{"formula": "bare α-quartz SiO2(0001), closed by siloxane bridges", "case": "etch step (*O)4Si + HF(g) → (*O)3SiF + *OH (HF breaking the Si-O back bond), 1.44 nm² cell", "xc": "ωB97M-V//r²SCAN+rVV10 with a CCSD(T) cluster correction", "remark": "r2SCAN+rVV10 missed its lab check on barriers; a higher saddle may lie on the way", "E(TS) − E(adsorbed state) [eV]": 1.92, "transition-state energy relative to the separated reactants [eV]": 1.70, "reverse barrier height referenced to an intermediate [eV]": 0.56}
{"formula": "otherwise Cl-terminated Si(001)-(2×1)", "case": "reaction SiH2Cl2(g) → SiH2Cl* + Cl* (dissociative adsorption) at the two atoms of one dimer (bare Si and bare Si), 2.36 nm² cell", "xc": "rev-vdW-DF2//r²SCAN+rVV10", "remark": "r2SCAN+rVV10 missed its lab check on barriers", "barrier height referenced to the adsorbed state [eV]": 0.17, "transition-state energy relative to the separated reactants [eV]": -0.48, "reverse activation barrier E_a(rev) [eV]": 1.62, "maximum uphill energy along the reaction pathway, from any state to any later one [eV]": 0.17}